Simulation summary

HSE03 gives alpha-MoB$_2$ in P6/mmm an average DOS within approximately ±0.4 eV of the Fermi level of 0.434 states/eV per atom.
r2SCAN+SOC predicts that W substituting for Ta in TaNi9Sb2 in P4/mmm (1 in 4) (remark: doubtful: it includes the strain energy of another functional's geometry) has a substitutional energy of 1.5 eV.
r2SCAN meta-GGA predicts that a neutral Rb-on-Cs antisite in CsRbLa2O4 in P-6m2 (32-atom cell) has an average displacement of first-nearest-neighbor atoms away from the defect site of -0.036 Å and a largest displacement of a host atom of 0.038 Å.
DFT (PBEsol) gives a neutral Cu vacancy in CuNiIrS4 in Imma (28-atom cell, from the pure elements) an E$_{form}$ of 1.1 eV.
HSE06 hybrid DFT gives a (11$\bar{2}$0)-oriented film of NiBaF$_6$ (approx. thickness 11 Å, Br instead of the outermost F) (remark: doubtful: the run may have ended in a false, metastable or unconverged electronic or spin state) a WF of 5.8 eV.
HSE06 hybrid DFT predicts that a (1 0 0)-oriented orthorhombic ordered ZnS$_{0.6}$Se$_{0.4}$ surface in Imm2 (3.9 Å thick) has a calculated band-gap energy of 3.8 eV.
MS-PBEl gives monoclinic Sn$_2$MgSr$_5$O in Cm (remark: doubtful: it includes the strain energy of another functional's geometry) a formation enthalpy of -0.9 eV per atom.
HSE06 hybrid DFT predicts that the (100) surface of Ca2Pt2In in C2/c (19.3 Å film) (remark: doubtful: it includes the strain energy of another functional's geometry) has a surface energy of 1.0 J m-2.